First-principles data

Task: estimate the r2SCAN result for MnZnSi [I4/mmm].
Answer: density 6.177 g/cm³, mean distance to the nearest neighbour 2.409 Å, lattice constant a 2.929 Å, lattice constant c 18.60 Å and mean distance from the Zn site to its 10 nearest neighbours 2.737 Å